Calculated properties

We ran HSE06 on Ru substituting for Ta in double perovskite Sr2AlTaO6 (Fm-3m) (1 in 4) (remark: doubtful) and found that its theoretical maximum gap around the Fermi energy is 2.884 eV. We ran HSE06 on BaNiO3 (P63mc) and found that its theoretical maximum gap around the Fermi energy is 3.221 eV and its theoretical gap between the highest occupied and lowest unoccupied levels is 3.221 eV.